Calculated properties

Ti3Sn in Pm-3m, cubic ([110], [001] shear strain component = +3.38%) was studied in HISS, where its D(E) averaged from about 0.2 eV below to about 0.2 eV above EF equals 0.778 states/eV per atom, its E(ε) − E(0) equals 6.177 meV per atom and its shearing stress equals 3.562 GPa.